G₀W₀@r²SCAN run on Fe2CaSrO4 (#121), start: r²SCAN finished: G₀W₀(r²SCAN) bandgap = 1.48 eV, G0W0/r2SCAN lowest spin-allowed direct bandgap = 1.73 eV, CBM spin splitting (G0W0, r²SCAN starting point) = 0.00 eV, valence band edge spin splitting (G0W0 on r2SCAN) = 0.00 eV